First-principles data

Calculations on TiPtS3Se (Pm) with rev-vdW-DF2 (remark: doubtful: the gap is so narrow that the bands may be inverted) yield a hole eff. mass (directional harmonic avg.) of 0.644 m₀.
With r²SCAN, we obtain for GeSe2 (P4_12_12) a hole eff. mass (directional harmonic avg.) of 0.673 m₀ and a median of the energy distribution of optical transitions of 4.765 eV.
Calculations on AlN (Fm-3m) with rVV10 yield a hole eff. mass (directional harmonic avg.) of 0.581 m₀.
With rVV10, we obtain for C2Cl3N (P2_1/c) (under 1.5 GPa pressure) a hole eff. mass (directional harmonic avg.) of 2.861 m₀.
Calculations on BaSrCa2Se8 (P422) (on the lattice of BaSrCa2Te8) with PBEsol+D3 yield a hole eff. mass (directional harmonic avg.) of 0.535 m₀.
Calculations on Ti6Ga2Se (Fm-3m) with SG4 (remark: doubtful: the gap is so narrow that the bands may be inverted) yield a hole eff. mass (directional harmonic avg.) of 0.694 m₀.
With HSE06+D3, we obtain for C18H10Cl2Sb2 (P2_1/c) (remark: doubtful) a hole eff. mass (directional harmonic avg.) of 2.800 m₀.
Calculations on Ba3Sc2Bi4 (C2/m) (ε_biax = -1.5% in the (100) plane) with WC (remark: doubtful) yield a hole eff. mass (directional harmonic avg.) of 0.686 m₀.
With r²SCAN, we obtain for In2Al3P5 (R3m) ((10-10) biaxial strain, ε∥ = +1.5%, ε⊥ = 0) a hole eff. mass (directional harmonic avg.) of 0.338 m₀, an E_strained − E_unstrained of 5.948 meV per atom and a mean in-plane stress σ∥ (positive = tensile) of 2.759 GPa.
With LDA, we obtain for LaFCl2 (R3m) (+1.5% uniaxial deformation along [1-100], cell otherwise fixed) a hole eff. mass (directional harmonic avg.) of 1.271 m₀.
With AM05, we obtain for LiLuO2 (I4_1/amd) (ε_biax = +0.75% in the (110) plane) a hole eff. mass (directional harmonic avg.) of 0.984 m₀, an E_strained − E_unstrained of 0.897 meV per atom and a mean in-plane stress σ∥ (positive = tensile) of 1.594 GPa.
Calculations on C2H8N2 (P21/c) with HSE06+D3 (remark: doubtful) yield a hole eff. mass (directional harmonic avg.) of 1.480 m₀.
With WC, we obtain for rock-salt BaO (+1.5% shear, axes [001] and [110]) (remark: doubtful) a hole eff. mass (directional harmonic avg.) of 0.998 m₀.
With r²SCAN, we obtain for NaMg2AlSeS3 (Cm) ((010) biaxial strain, ε∥ = +2%, ε⊥ = 0) (remark: doubtful) a hole eff. mass (directional harmonic avg.) of 2.012 m₀.
Calculations on AlPO4 (P6422) (+2% biaxial strain in the (0001) plane) with r²SCAN (remark: doubtful) yield a hole eff. mass (directional harmonic avg.) of 2.857 m₀ and an E_strained − E_unstrained of 3.917 meV per atom.
With r2SCAN+rVV10, we obtain for C2ClNO (P-1) (remark: doubtful) a hole eff. mass (directional harmonic avg.) of 4.254 m₀.
With PBEsol, we obtain for Ca4PdS6 (R-3c) (remark: doubtful) a hole eff. mass (directional harmonic avg.) of 0.648 m₀.
With r²SCAN, we obtain for SnC (P6_3mc) (ε_[11-20] = -1.6%, uniaxial) a hole eff. mass (directional harmonic avg.) of 0.233 m₀, an E_strained − E_unstrained of 3.304 meV per atom and a uniaxial stress (tension positive) of -4.032 GPa.
Calculations on LiGe2P3 (Cc) with PBEsol yield a hole eff. mass (directional harmonic avg.) of 0.246 m₀.
With PBEsol, we obtain for Na2ReF6 (P-3m1) (remark: doubtful) a hole eff. mass (directional harmonic avg.) of 4.522 m₀.
With EV93, we obtain for RbTaP2O8 (C2/m) (remark: doubtful) a hole eff. mass (directional harmonic avg.) of 3.793 m₀.
Calculations on Ca4SnTe5 (I4/mmm) (under 1.5 GPa pressure) with PBEsol yield a hole eff. mass (directional harmonic avg.) of 0.086 m₀.
With r2SCAN+D3(BJ), we obtain for HfMo2S8 (P-3m1) a hole eff. mass (directional harmonic avg.) of 0.704 m₀.
With LAK, we obtain for BaZn7O8 (P3m1) (remark: doubtful) a hole eff. mass (directional harmonic avg.) of 3.960 m₀.
Calculations on SrMoO4 (I4/mcm) with vdW-DF (remark: doubtful) yield a hole eff. mass (directional harmonic avg.) of 1.733 m₀.
Calculations on Li6TaBiO8 (Fmm2) (-3% uniaxial deformation along [010], cell otherwise fixed) with r2SCAN+SOC (remark: doubtful) yield a hole eff. mass (directional harmonic avg.) of 2.608 m₀.
Calculations on Li7TaO6 (R3) (-0.5% biaxial strain in the (10-10) plane) with r2SCAN-L yield a hole eff. mass (directional harmonic avg.) of 1.255 m₀.
Calculations on BaGe3Te4 (Pm) (-0.75% biaxial strain in the (100) plane) with GLLB-SC yield a hole eff. mass (directional harmonic avg.) of 0.368 m₀.
With PBEsol, we obtain for Na2BaMnP2O8 (P-3m1) (remark: doubtful) a hole eff. mass (directional harmonic avg.) of 3.527 m₀.
With PBEsol, we obtain for ScBiO3 (C2/m) a hole eff. mass (directional harmonic avg.) of 2.044 m₀.
Calculations on Hf2ZrSnO8 (I-42m) with r²SCAN yield a hole eff. mass (directional harmonic avg.) of 1.568 m₀.
With PBEsol, we obtain for Mg3SnSi2O8 (C2/m) ((100) biaxial strain, ε∥ = +2%, ε⊥ = 0) a hole eff. mass (directional harmonic avg.) of 2.433 m₀, an E_strained − E_unstrained of 7.318 meV per atom and a mean in-plane stress σ∥ (positive = tensile) of 5.033 GPa.